Compound; Symmetry; Method; Result
CeH2O6P2; #164; the Bethe-Salpeter equation (on r2SCAN's bands); "total oscillator strength of the first bright exciton 0.13 per nm³; height of the lowest singlet exciton above the lowest triplet 0.700 meV; best-polarised oscillator strength of the first bright exciton 0.2 per nm³; binding energy of the lowest singlet exciton by the Bethe-Salpeter equation 1.291 eV; height of the first bright exciton above the lowest singlet 164 meV"
K2(NH3)H2; Cm; the Bethe-Salpeter equation (on r2SCAN's bands); "total oscillator strength of the first bright exciton 1.99 per nm³; height of the lowest singlet exciton above the lowest triplet 647.9 meV; best-polarised oscillator strength of the first bright exciton 6.0 per nm³; binding energy of the lowest singlet exciton by the Bethe-Salpeter equation 1.409 eV; height of the first bright exciton above the lowest singlet 0.000 meV; separation of the lowest singlet from the first that isn't dark 0.000 meV"
Cl2Cs2H6O6Te; #14; the Bethe-Salpeter equation (on r2SCAN's bands); "total oscillator strength of the first bright exciton 0.15 per nm³; height of the lowest singlet exciton above the lowest triplet 374.3 meV; best-polarised oscillator strength of the first bright exciton 0.4 per nm³; binding energy of the lowest singlet exciton by the Bethe-Salpeter equation 1.717 eV; height of the first bright exciton above the lowest singlet 368 meV; separation of the lowest singlet from the first that isn't dark 368 meV"
F4Pt; #43; the Bethe-Salpeter equation (on r2SCAN's bands); "total oscillator strength of the first bright exciton 0.11 per nm³; height of the lowest singlet exciton above the lowest triplet 448.7 meV; best-polarised oscillator strength of the first bright exciton 0.3 per nm³; binding energy of the lowest singlet exciton by the Bethe-Salpeter equation 2.143 eV; separation of the first bright exciton from the lowest singlet 245 meV; separation of the lowest singlet from the first that isn't dark 223 meV"
Sc2VO4(AsO4); I-4m2; the Bethe-Salpeter equation (on r2SCAN's bands); "total oscillator strength of the first bright exciton 0.71 per nm³; height of the lowest singlet exciton above the lowest triplet 313.1 meV; best-polarised oscillator strength of the first bright exciton 2.1 per nm³; binding energy of the lowest singlet exciton by the Bethe-Salpeter equation 1.357 eV; height of the first bright exciton above the lowest singlet 286 meV"
I6LuNa3; #5; the Bethe-Salpeter equation (on r2SCAN's bands); "total oscillator strength of the first bright exciton 0.70 per nm³; height of the lowest singlet exciton above the lowest triplet 174.0 meV; best-polarised oscillator strength of the first bright exciton 2.1 per nm³; binding energy of the lowest singlet exciton by the Bethe-Salpeter equation 0.985 eV; height of the first bright exciton above the lowest singlet 139 meV"
Cs3O6Sb2Y; #164; the Bethe-Salpeter equation (on r2SCAN's bands); "total oscillator strength of the first bright exciton 1.84 per nm³; height of the lowest singlet exciton above the lowest triplet 640.9 meV; best-polarised oscillator strength of the first bright exciton 2.8 per nm³; binding energy of the lowest singlet exciton by the Bethe-Salpeter equation 0.685 eV; height of the first bright exciton above the lowest singlet 0.000 meV; separation of the lowest singlet from the first that isn't dark 0.000 meV"
Cl8Ga2Sn; #12; the Bethe-Salpeter equation (on r2SCAN's bands); "total oscillator strength of the first bright exciton 0.20 per nm³; height of the lowest singlet exciton above the lowest triplet 973.4 meV; best-polarised oscillator strength of the first bright exciton 0.6 per nm³; binding energy of the lowest singlet exciton by the Bethe-Salpeter equation 1.129 eV; height of the first bright exciton above the lowest singlet 0.000 meV"
Ba6Br2HN3; #164; the Bethe-Salpeter equation (on r2SCAN's bands); "total oscillator strength of the first bright exciton 0.17 per nm³; height of the lowest singlet exciton above the lowest triplet 62.3 meV; best-polarised oscillator strength of the first bright exciton 0.2 per nm³; binding energy of the lowest singlet exciton by the Bethe-Salpeter equation 0.341 eV; height of the first bright exciton above the lowest singlet 254 meV"
CaHF; F-43m; the Bethe-Salpeter equation (on r2SCAN's bands); "total oscillator strength of the first bright exciton 8.71 per nm³; height of the lowest singlet exciton above the lowest triplet 452.4 meV; best-polarised oscillator strength of the first bright exciton 8.7 per nm³; binding energy of the lowest singlet exciton by the Bethe-Salpeter equation 1.883 eV; height of the first bright exciton above the lowest singlet 0.000 meV; separation of the lowest singlet from the first that isn't dark 0.000 meV"
As4BrKO6; #191; the Bethe-Salpeter equation (on r2SCAN's bands); "total oscillator strength of the first bright exciton 6.33 per nm³; height of the lowest singlet exciton above the lowest triplet 500.4 meV; binding energy of the lowest singlet exciton by the Bethe-Salpeter equation 0.690 eV; height of the first bright exciton above the lowest singlet 0.000 meV"
KNa2Mg2H7; I4/mmm; the Bethe-Salpeter equation (on r2SCAN's bands); "total oscillator strength of the first bright exciton 0.47 per nm³; best-polarised oscillator strength of the first bright exciton 0.7 per nm³; binding energy of the lowest singlet exciton by the Bethe-Salpeter equation 0.779 eV; height of the first bright exciton above the lowest singlet 0.000 meV; separation of the lowest singlet from the first that isn't dark 0.000 meV"
Al2GaLi3O6; #96; the Bethe-Salpeter equation (on r2SCAN's bands); "total oscillator strength of the first bright exciton 0.24 per nm³; height of the lowest singlet exciton above the lowest triplet 158.0 meV; best-polarised oscillator strength of the first bright exciton 0.4 per nm³; binding energy of the lowest singlet exciton by the Bethe-Salpeter equation 0.816 eV; height of the first bright exciton above the lowest singlet 73 meV; separation of the lowest singlet from the first that isn't dark 73 meV"
Al2As2K2O7; #186; the Bethe-Salpeter equation (on r2SCAN's bands); "total oscillator strength of the first bright exciton 3.95 per nm³; height of the lowest singlet exciton above the lowest triplet 1040.0 meV; best-polarised oscillator strength of the first bright exciton 5.9 per nm³; binding energy of the lowest singlet exciton by the Bethe-Salpeter equation 1.520 eV; height of the first bright exciton above the lowest singlet 0.000 meV; separation of the lowest singlet from the first that isn't dark 0.000 meV"